Compound  Symmetry  Case  Theory  Result
GaAs  F-43m  bismuth on the arsenic sublattice at the As-core 90° Shockley partial dislocation, Burgers vector 1/6⟨112⟩, line along ⟨110⟩, glide plane (111), core structure: glide set, with the double-period reconstruction, one defect per 16.0 Å of line  r2SCAN  dNN(Bi) at the dislocation core, q = 0 2.65 Å; q_Löwdin(Bi) at the dislocation core, defect charge q = 0 0.33 e; distance r from the core center, most stable site, charge state 0 0.6 Å; excess Voronoi volume, in the undecorated dislocation core, of the lowest-energy site for defect charge 0 2.9 %
InP  F-43m  Bi on P's site at the In core of the 90° Shockley partial, Burgers vector 1/6⟨112⟩, line along ⟨110⟩, glide plane (111), core structure: glide set, with the double-period reconstruction, one defect per 16.7 Å of line  r2SCAN  distance between bismuth and its closest atom in the bulk, charge 0 2.80 Å; Löwdin atomic charge on Bi in the bulk (q = 0) -0.04 e; relaxation volume in the bulk, charge state 0 20.3 Å3